DFT results

DFT (r2SCAN) gives Zn on Si's site next to interstitial Cr in diamond cubic Si (Fd-3m) (in its lowest form at each charge) a ΔV_rel (q = +1, E_F = E_V) of 7.3 Å³, an Ω_rel for q = +1 with E_F at the conduction-band minimum of 4.5 Å³, a ∂E^f/∂ε_biax, (001) plane, tensile ε > 0, q = +1, E_F = VBM of -56 meV/%, a rate of change of the formation energy with uniaxial-stress tensile strain along [110], q = +1, Fermi energy at the valence band edge, lowest value over orientations of -53 meV/% and a maximum strain derivative of the defect formation energy over orientations, uniaxial tension along [110], charge state +1, Fermi level at the VBM of 1 meV/%. r²SCAN+rVV10 gives the Co adatom on pseudomorphic 2 ML Rh/Cu(111) (remark: this method missed its lab check on metal adatoms; probably depends on the cell's size; the slab's magnetism may be an artefact; the added element's arrangement is assumed) an adatom adsorption energy, E_ads = E(slab+atom) − E(slab) − E(atom) of -4.870 eV. DFT (r2SCAN) gives a Ga atom (bonded to 4 O; 2.96 Å from the defect) at interstitial H (charge -1; as a hydroxyl; nearest metals Ga at 2.4 Å, Ga at 2.4 Å, In at 2.8 Å, Ga at 2.9 Å and Ga at 3.0 Å) in amorphous In-Ga-Zn oxide (In:Ga:Zn = 1:2:1) (remark: such values missed their lab check; a learned potential made the glass; it may ionize in a larger cell; metals trap two of the electrons, and in HSE06 such forms are almost never as stable as charge +1; includes a lasting rearrangement of the glass; the sign means little, as η is near 1) a nuclear quadrupole coupling constant C_Q of ⁷¹Ga of 13.8 MHz and an electric field gradient asymmetry parameter of 0.93. r²SCAN+rVV10 on rev-vdW-DF2 geometries predicts that an ordered monolayer of the phosphonic acid C6H2F5O3P (R-PO(OH)2 → RPO3H* + H*, R = pentafluorophenyl, H* on a surface anion) on clean AlN(10-10) surface (surface density 4.32 molecules per nm², 2 in each cell) (remark: not checked against measurements; protons moved, so the layer isn't quite the equation's product; the molecules pull a cation off the surface, and may etch it) has a reaction energy per molecule relative to the uncoated surface and gas-phase molecules (negative = favorable) of -6.36 eV.